Formula	Space group	Functional	Result
EuIrAl4Si2	P4/mmm	r²SCAN	mean atoms-in-molecules (AIM) charge on Eu 1.30 e; mean atoms-in-molecules (AIM) charge on Ir -4.92 e; mean atoms-in-molecules (AIM) charge on Al 1.88 e; mean atoms-in-molecules (AIM) charge on Si -1.96 e
C2SiTa3	P63/mmc	r²SCAN	mean atoms-in-molecules (AIM) charge on Ta 1.63 e; mean atoms-in-molecules (AIM) charge on Si -0.94 e; mean atoms-in-molecules (AIM) charge on C -1.97 e
ZnRe2O8·4H2O	P-1	r²SCAN+rVV10	mean atoms-in-molecules (AIM) charge on Zn 1.47 e; mean atoms-in-molecules (AIM) charge on Re 2.95 e; mean atoms-in-molecules (AIM) charge on O -1.04 e; mean atoms-in-molecules (AIM) charge on H 0.64 e
B2BaO7Sc2	R32	r²SCAN	mean atoms-in-molecules (AIM) charge on Ba 1.68 e; mean atoms-in-molecules (AIM) charge on Sc 2.08 e; mean atoms-in-molecules (AIM) charge on B 2.42 e; mean atoms-in-molecules (AIM) charge on O -1.52 e
Cs3La2CeTe6	C2/m	r²SCAN+rVV10	mean atoms-in-molecules (AIM) charge on Cs 0.76 e; mean atoms-in-molecules (AIM) charge on La 1.77 e; mean atoms-in-molecules (AIM) charge on Ce 1.73 e; mean atoms-in-molecules (AIM) charge on Te -1.26 e
CsO5PaSr2	Immm	r²SCAN	mean atoms-in-molecules (AIM) charge on Cs 0.81 e; mean atoms-in-molecules (AIM) charge on Sr 1.60 e; mean atoms-in-molecules (AIM) charge on Pa 2.86 e; mean atoms-in-molecules (AIM) charge on O -1.37 e
Ag6CuSe4	I-42m	r²SCAN	mean atoms-in-molecules (AIM) charge on Ag 0.33 e; mean atoms-in-molecules (AIM) charge on Cu 0.40 e; mean atoms-in-molecules (AIM) charge on Se -0.60 e
stibnite-type bismuth trisulfide	-	r²SCAN+rVV10	mean atoms-in-molecules (AIM) charge on Bi 1.36 e; mean atoms-in-molecules (AIM) charge on S -0.91 e
K3NaS2	Ibam	r²SCAN+rVV10	mean atoms-in-molecules (AIM) charge on K 0.78 e; mean atoms-in-molecules (AIM) charge on Na 0.82 e; mean atoms-in-molecules (AIM) charge on S -1.58 e
Br8K2RbSb	P-1	r²SCAN+rVV10	mean atoms-in-molecules (AIM) charge on Rb 0.87 e; mean atoms-in-molecules (AIM) charge on K 0.85 e; mean atoms-in-molecules (AIM) charge on Sb 1.70 e; mean atoms-in-molecules (AIM) charge on Br -0.53 e
Ag6In5Mg	C2/m	r²SCAN	mean atoms-in-molecules (AIM) charge on Mg 1.54 e; mean atoms-in-molecules (AIM) charge on Ag -0.33 e; mean atoms-in-molecules (AIM) charge on In 0.09 e
AlBaIr	Pnma	r²SCAN	mean atoms-in-molecules (AIM) charge on Ba 1.18 e; mean atoms-in-molecules (AIM) charge on Ir -2.75 e; mean atoms-in-molecules (AIM) charge on Al 1.56 e
Au5K	P6/mmm	r²SCAN	mean atoms-in-molecules (AIM) charge on K 0.79 e; mean atoms-in-molecules (AIM) charge on Au -0.16 e
CuNb	Cmcm	r²SCAN	mean atoms-in-molecules (AIM) charge on Nb 0.52 e; mean atoms-in-molecules (AIM) charge on Cu -0.52 e
ScPt	Cmcm	r²SCAN	mean atoms-in-molecules (AIM) charge on Sc 1.67 e; mean atoms-in-molecules (AIM) charge on Pt -1.67 e
CeLi3S6Y2	C2/m	r²SCAN	mean atoms-in-molecules (AIM) charge on Li 0.91 e; mean atoms-in-molecules (AIM) charge on Ce 1.86 e; mean atoms-in-molecules (AIM) charge on Y 2.02 e; mean atoms-in-molecules (AIM) charge on S -1.44 e
BaSb2Sr	Cm	r²SCAN+rVV10	mean atoms-in-molecules (AIM) charge on Ba 1.23 e; mean atoms-in-molecules (AIM) charge on Sr 1.40 e; mean atoms-in-molecules (AIM) charge on Sb -1.32 e
Co(NH3)6(SeCN)Cl2	C2/m	r²SCAN+rVV10	mean atoms-in-molecules (AIM) charge on Co 1.31 e; mean atoms-in-molecules (AIM) charge on C 0.71 e; mean atoms-in-molecules (AIM) charge on N -1.16 e; mean atoms-in-molecules (AIM) charge on H 0.43 e; mean atoms-in-molecules (AIM) charge on Se -0.11 e; mean atoms-in-molecules (AIM) charge on Cl -0.78 e
Sn2Y3Zn4	C2/m	r²SCAN	mean atoms-in-molecules (AIM) charge on Y 1.62 e; mean atoms-in-molecules (AIM) charge on Zn -0.57 e; mean atoms-in-molecules (AIM) charge on Sn -1.29 e
C4H14ClErO9	C2/c	r²SCAN+rVV10	mean atoms-in-molecules (AIM) charge on Er 2.33 e; mean atoms-in-molecules (AIM) charge on H 0.47 e; mean atoms-in-molecules (AIM) charge on C 0.85 e; mean atoms-in-molecules (AIM) charge on O -1.28 e; mean atoms-in-molecules (AIM) charge on Cl -0.74 e
TiNi9In2	P4/mmm	r²SCAN	mean atoms-in-molecules (AIM) charge on Ti 1.45 e; mean atoms-in-molecules (AIM) charge on Ni -0.28 e; mean atoms-in-molecules (AIM) charge on In 0.54 e
MgZrNi2	P4/mmm	r²SCAN	mean atoms-in-molecules (AIM) charge on Mg 1.54 e; mean atoms-in-molecules (AIM) charge on Zr 1.43 e; mean atoms-in-molecules (AIM) charge on Ni -1.49 e
Ba4Bi6Se13	P21/m	r²SCAN+rVV10	mean atoms-in-molecules (AIM) charge on Ba 1.45 e; mean atoms-in-molecules (AIM) charge on Bi 1.14 e; mean atoms-in-molecules (AIM) charge on Se -0.97 e
AlCuMg2	P4mm	r²SCAN	mean atoms-in-molecules (AIM) charge on Mg 1.02 e; mean atoms-in-molecules (AIM) charge on Cu -1.92 e; mean atoms-in-molecules (AIM) charge on Al -0.12 e
Sc3CoAs2	Pnma	r²SCAN	mean atoms-in-molecules (AIM) charge on Sc 1.50 e; mean atoms-in-molecules (AIM) charge on Co -1.09 e; mean atoms-in-molecules (AIM) charge on As -1.70 e
AuLaMgSn	F-43m	r²SCAN	mean atoms-in-molecules (AIM) charge on La 1.44 e; mean atoms-in-molecules (AIM) charge on Mg 1.49 e; mean atoms-in-molecules (AIM) charge on Au -1.44 e; mean atoms-in-molecules (AIM) charge on Sn -1.49 e
GeOsTi	Ima2	r²SCAN	mean atoms-in-molecules (AIM) charge on Ti 1.47 e; mean atoms-in-molecules (AIM) charge on Os -1.01 e; mean atoms-in-molecules (AIM) charge on Ge -0.47 e
Ta2PtAl	Immm	r²SCAN	mean atoms-in-molecules (AIM) charge on Ta 0.54 e; mean atoms-in-molecules (AIM) charge on Pt -2.29 e; mean atoms-in-molecules (AIM) charge on Al 1.22 e
galena (PbS)	Fm-3m	r²SCAN+rVV10	mean atoms-in-molecules (AIM) charge on Pb 1.05 e; mean atoms-in-molecules (AIM) charge on S -1.05 e
Ga4Ni4Y3	Immm	r²SCAN	mean atoms-in-molecules (AIM) charge on Y 1.71 e; mean atoms-in-molecules (AIM) charge on Ni -0.74 e; mean atoms-in-molecules (AIM) charge on Ga -0.55 e
HfInNiPt	F-43m	r²SCAN	mean atoms-in-molecules (AIM) charge on Hf 1.74 e; mean atoms-in-molecules (AIM) charge on Ni -0.55 e; mean atoms-in-molecules (AIM) charge on Pt -1.62 e; mean atoms-in-molecules (AIM) charge on In 0.43 e
C14H18N4O4S2	P-1	r²SCAN+rVV10	mean atoms-in-molecules (AIM) charge on C 0.18 e; mean atoms-in-molecules (AIM) charge on H 0.15 e; mean atoms-in-molecules (AIM) charge on O -1.05 e; mean atoms-in-molecules (AIM) charge on N -0.90 e; mean atoms-in-molecules (AIM) charge on S 1.24 e